calcium platinum silicide CaPt2Si2 (space group No. 139); r2SCAN meta-GGA; real part of the relative permittivity at 633 nm -12; ε_2 at 633 nm 18
CrNiAl2 intermetallic (space group No. 123); r2SCAN meta-GGA; real part of the relative permittivity at 633 nm 7.0; ε_2 at 633 nm 22
magnesium tin sulfide Mg2SnS (space group No. 166); r2SCAN meta-GGA; real part of the relative permittivity at 633 nm -2.1; ε_2 at 633 nm 8.8
Ca2Rh2In intermetallic (space group No. 71); r2SCAN meta-GGA; real part of the relative permittivity at 633 nm -0.81; ε_2 at 633 nm 14
Ba3CuGa4 intermetallic (space group No. 59); r2SCAN meta-GGA; real part of the relative permittivity at 633 nm 2.2; ε_2 at 633 nm 17
ZrCuAgAl (space group F-43m); r2SCAN meta-GGA; real part of the relative permittivity at 633 nm -0.41; ε_2 at 633 nm 16
zirconium titanium tantalum nitride Zr3Ti2TaN6 (space group No. 12); r2SCAN meta-GGA; real part of the relative permittivity at 633 nm -15; ε_2 at 633 nm 4.1
lanthanum gold hydride LaAuH (space group No. 129); r2SCAN meta-GGA; real part of the relative permittivity at 633 nm 0.70; ε_2 at 633 nm 8.7